First-principles data

Crystal	System	Functional	Remark	Reaction energy (negative = exothermic) [eV]
regular As-As bond near the Al₂O₃/As-terminated In₀.₅Ga₀.₅As(001) interface	1.2 Å into the In0.5Ga0.5As from interface 2, the lower As-terminated (001) face of In0.5Ga0.5As against Al2O3, total charge 0, reaction: among the atoms of As-As + HF, a step that breaks As-H, As-As and Al-F and forms As-As, As-H, Al-O, Al-F, O-Al and Al-F	r²SCAN	one path at one site in one model; not checked against measurements	-0.95